Simulation summary

Ag5Au4In, (100)-oriented film, about 7 Å thick (on the ordered crystal's own axes), with Cu for the outermost Ag
functional: TM
remark: doubtful
DOS near EF (about ±0.2 eV): 0.294 states/eV per atom

orthorhombic Ba2Bi2Sn [Immm], (001) slab, 10.2 Å film
functional: r2SCAN+SOC
DOS near EF (about ±0.2 eV): 0.632 states/eV per atom

tetragonal Ag2CuSnTe4 [I-42m]
functional: HSE06
DOS near EF (about ±0.2 eV): 0.399 states/eV per atom

hexagonal S4Ta3 [P6_3/m], (0001) slab, 8.3 Å film
functional: GGA-PBEsol
DOS near EF (about ±0.2 eV): 0.513 states/eV per atom

orthorhombic Ga4ScZr [Imm2]
functional: GGA-PBEsol
DOS near EF (about ±0.2 eV): 0.406 states/eV per atom
GH: 65.41 GPa
polycrystalline Young's modulus (Hill): 162.6 GPa
ν_VRH: 0.243
longitudinal sound speed in the polycrystalline material: 5.366 km s⁻¹
vt (polycrystal): 3.126 km s⁻¹

Ba2Al [C2/m]
functional: GGA-PBEsol
DOS near EF (about ±0.2 eV): 1.489 states/eV per atom

tetragonal Ru2Ta [I4_1/amd], (001) slab, 12.0 Å film
functional: HSE06
DOS near EF (about ±0.2 eV): 0.565 states/eV per atom

tetragonal RhTi2W [P4/mmm], (110) slab, 6.6 Å film
functional: r²SCAN
DOS near EF (about ±0.2 eV): 1.183 states/eV per atom

In3Se2S2 [C2/m]
functional: GGA-PBEsol
DOS near EF (about ±0.2 eV): 0.184 states/eV per atom

orthorhombic CrRh2 [Cmcm]
functional: HSE06
DOS near EF (about ±0.2 eV): 0.651 states/eV per atom

Ag6Ba2La, (10-10)-oriented film, about 7 Å thick ({11-20} on the underlying hexagonal axes), with Hg for the outermost Ag
functional: HSE06
remark: doubtful
DOS near EF (about ±0.2 eV): 0.655 states/eV per atom

Au3In5Sn, (010)-oriented film, about 14 Å thick ({110} on the underlying cubic axes), with Ag for the outermost In
functional: r²SCAN
DOS near EF (about ±0.2 eV): 0.334 states/eV per atom

tetragonal Ir8W [I4/mmm]
functional: HISS
DOS near EF (about ±0.2 eV): 0.527 states/eV per atom

tetragonal AlScTiZr [P4/nmm]
functional: GGA-PBEsol
DOS near EF (about ±0.2 eV): 0.878 states/eV per atom
GH: 49.34 GPa
polycrystalline Young's modulus (Hill): 125.6 GPa
C11: 136.2 GPa
C12: 87.66 GPa
C13: 60.68 GPa

trigonal Ag4CuIn [P3m1], (11-20) slab, 4.4 Å film
functional: GGA-PBEsol
remark: doubtful
DOS near EF (about ±0.2 eV): 0.349 states/eV per atom

cubic AlIrTaTc [F-43m], (110) slab, 6.5 Å film
functional: rev-vdW-DF2
DOS near EF (about ±0.2 eV): 0.775 states/eV per atom

trigonal CN2Nb6 [P-31m], (10-10) slab, 4.6 Å film
functional: r²SCAN
DOS near EF (about ±0.2 eV): 0.661 states/eV per atom

monoclinic NbPtS2Se2 [Pm], nanosheet, 3 layers
functional: HSE06+D3(BJ)
DOS near EF (about ±0.2 eV): 0.393 states/eV per atom

CuNi2Sb, (110)-oriented film, about 10 Å thick, with Zn for the outermost Cu
functional: HSE06
DOS near EF (about ±0.2 eV): 0.361 states/eV per atom

monoclinic Au3La2Pd2 [C2/m], (001) slab, 13.4 Å film
functional: HSEsol
DOS near EF (about ±0.2 eV): 0.411 states/eV per atom

tetragonal CuPd2Sc3 [P4/mmm], (110) slab, 9.2 Å film
functional: HSE06
remark: doubtful
DOS near EF (about ±0.2 eV): 0.504 states/eV per atom

MoCo2Al [P4/mmm], (110) surface, 9.5 Å film
functional: r²SCAN
DOS near EF (about ±0.2 eV): 0.824 states/eV per atom

Ba2Sr7 [P-3m1], (0001) surface, 12.3 Å film
functional: r²SCAN
remark: doubtful
DOS near EF (about ±0.2 eV): 1.485 states/eV per atom

LaSn, (001) film, about 13 Å thick, with Ba for the outermost La
functional: vdW-DF3-opt1
DOS near EF (about ±0.2 eV): 0.910 states/eV per atom